DFT results

indium gallium sulfide (InGa₅S₈) in No. 10; LDA (remark: doubtful: it includes the strain energy of another functional's geometry); ΔE_mix vs. R-3m In₃S₄ and R-3m Ga₃S₄ 12.74 meV atom⁻¹